WVS2Se2 (space group P3m1); DFT-LDA; near-Fermi-level density of states (DOS, window half-width ≈ 0.2 eV): 0.557 states/eV per atom; largest atomic spin magnetic moment: 0.000 μB
rock-salt InN (space group Fm-3m), +0.8% biaxial strain in the (001) plane; GFN1-xTB (tight binding); lowest zone-centre optic mode frequency (negative when imaginary): 240.2 cm-1